Calculated properties

K₂LiScCl₆ in No. 87 / r2SCAN+rVV10 (remark: doubtful) / reciprocal of the direction-averaged inverse hole effective mass: 1.866 m0
InGaZnO₄ (IGZO) in No. 160, Mn_Ga center, 1 in every 4 substituted / PBEsol / total magnetization of the cell: 4 μ_B / largest local magnetic moment (spin contribution): 3.250 μ_B